r²SCAN predicts that vacancy-mediated indium diffusion in Ti₅Si₃ (pentatitanium trisilicide) (P6₃/mcm) (on Ti's site, paired with a vacancy of Ti) has an In magnetic moment at the saddle point of 0 μ_B, a relaxation volume at the saddle point of 7.3 Å^3, a nearest indium-silicon distance at the transition state of 2.61 Å and a nearest indium-titanium distance at the transition state of 2.80 Å.
GGA-PBEsol predicts that the solute In on the (111) surface of Co (Fm-3m) (unreconstructed, with the B step (close-packed, with a triangular microfacet), on the vicinal (332) surface with terraces 11.3 Å wide, one In per 7.3 Å of step, with In in place of a step-edge Co atom) has an In magnetic moment of 0.1 μ_B.